Crystal; Space group; Case; Method; Remark; Result
bixbyite diindium trioxide; #206; Y_In defect, C2-symmetric In site, charge +2, no free-carrier scattering, 1e20 defects/cm³; HSE06 (partly with r2SCAN force constants) + T-matrix and Boltzmann transport; the same calculation in r2SCAN missed its lab check on dopants that give free carriers; κ_L (300 K, defect mass perturbation only) 12.7 W/m·K
zinc telluride; #216; Sb_Zn defect, charge +1, no free-carrier scattering; r2SCAN + T-matrix and Boltzmann transport; "this method missed its lab check on dopants that give free carriers; the defect's scattering is probably a little low"; "k_L (300 K, defect conc. 1e17 cm⁻³) 17.9 W/m·K; κ_L at 300 K with 1 × 10¹⁸ defects/cm³ 16.5 W/m·K; phononic thermal conductivity at 300 K with 1 × 10¹⁹ defects per cubic centimetre 12.5 W/m·K; phonon thermal conductivity at 300 K and a defect density of 1 × 10²⁰ cm⁻³ 7.42 W/m·K; κ_L at 300 K with 1 × 10²¹ defects/cm³ 3.00 W/m·K"